{"formula": "MgBe2Cl6", "sg": "P-1", "xc": "r2SCAN+rVV10", "computed band gap [eV]": 5.98}
{"formula": "NaCaIBr2", "sg": "Cmcm", "case": "carriers: both", "xc": "a calculation of masses (PBEsol's bands fitted to HSE06's, with spin-orbit coupling only for holes)", "electron mass in HSE06, in the lightest direction [mₑ]": 0.28, "electron mass in HSE06, in the heaviest direction [mₑ]": 0.36, "density-of-states mass of the electrons in HSE06 [mₑ]": 0.33, "assured density-of-states mass of the electrons in HSE06 [mₑ]": 0.33, "complexity factor of the electrons in HSE06": 1.0, "assured complexity factor of the electrons in HSE06": 1.0}
{"formula": "BaAc2Te3S3", "sg": "Pmmn", "xc": "r2SCAN+rVV10, from the optical spectrum", "plasma energy of the free electrons [eV]": 5.21}
{"formula": "ScCrB4", "sg": "P6/mmm", "xc": "r²SCAN", "energy of formation [eV/atom]": -0.65}
{"formula": "PdSeS", "sg": "Pca2_1", "xc": "r²SCAN", "density [g/cm³]": 5.55, "energy above competing phases [meV/atom]": 11, "cohesive energy [eV/atom]": 3.52}
{"formula": "LiInSi2As4", "sg": "I-4", "xc": "r2SCANh", "computed least direct gap [eV]": 1.86, "density [g/cm³]": 4.37}
{"formula": "V3Al2", "sg": "I4/mmm", "xc": "r²SCAN", "volume [Å³/atom]": 14.3}
{"formula": "SrTaO3F", "sg": "Cmc2_1", "xc": "r²SCAN", "density [g/cm³]": 6.66, "energy above competing phases [meV/atom]": 40, "cohesive energy [eV/atom]": 6.68}